Calculated properties

α-aluminum oxide, substitutional Ca impurity at the Al site paired with a substitutional F impurity at the O site (Ca_Al–F_O), charge -1, spin 1/2, about C1 symmetry, nucleus: O with 4 Al at 1.86 to 1.99 Å, 1.88 Å from the atom with the most spin by HSE06 (remark: this charge is never the stable one) → ¹⁷O isotropic hyperfine coupling constant -99.7 MHz, anisotropic part b of the ¹⁷O hyperfine interaction (A∥ = a_iso + 2b) -6.06 MHz, nuclear quadrupole coupling constant of ¹⁷O 2.08 MHz, EFG asymmetry (V_xx − V_yy)/V_zz 0.42, local spin population from Voronoi analysis 0.067 electrons, s-orbital spin population in the atom's PAW sphere 0.010 electrons
ferroelectric orthorhombic hafnia, substitutional C impurity at the O site paired with a substitutional Ti impurity at the Hf site (C_O–Ti_Hf), charge -1, spin 1/2, on the O site with 3 Hf at a mean 2.10 Å, about C1 symmetry, nucleus: O with 3 Hf at 2.08 to 2.18 Å and 1 Ti at 2.38 Å, 2.79 Å from the atom with the most spin by HSE06 (remark: this charge is never the stable one; the electron may be partly the host's own) → ¹⁷O isotropic hyperfine coupling constant -19.6 MHz, anisotropic part b of the ¹⁷O hyperfine interaction (A∥ = a_iso + 2b) -4.40 MHz, nuclear quadrupole coupling constant of ¹⁷O -1.43 MHz, EFG asymmetry (V_xx − V_yy)/V_zz 0.30, local spin population from Voronoi analysis 0.032 electrons, s-orbital spin population in the atom's PAW sphere 0.002 electrons
monoclinic ZrO2 (P21/c), Au on Zr's site, charge 0, spin 1/2, about C1 symmetry, nucleus: O with 1 Au at 1.98 Å and 2 Zr at 2.11 to 2.16 Å, 2.78 Å from the atom with the most spin by HSE06 (remark: this charge is never the stable one) → ¹⁷O isotropic hyperfine coupling constant -5.63 MHz, anisotropic part b of the ¹⁷O hyperfine interaction (A∥ = a_iso + 2b) -3.35 MHz, nuclear quadrupole coupling constant of ¹⁷O -7.33 MHz, EFG asymmetry (V_xx − V_yy)/V_zz 0.35, local spin population from Voronoi analysis 0.017 electrons, s-orbital spin population in the atom's PAW sphere 0.001 electrons